First-principles data

When a surface Cu atom (bonded to H and 9 Cu; level with the adsorbate-free surface's top heavy atom; one of 2 alike) beside the adsorbed product of the step AlHMe2 → AlMe2* + H* on clean (111) surface of copper (adsorbed at an areal density of 1.14/nm²) is calculated with RPBE ΔSCF on r²SCAN+rVV10 geometries (remark: its lab check passed, but had no case like this; the product may have lower forms), the EB(Cu 2p3/2) (EF = 0, calibrated to one experimental line) is 932.70 eV and the EB(Cu 2p3/2) − EB(substrate Cu 2p3/2) is -0.11 eV.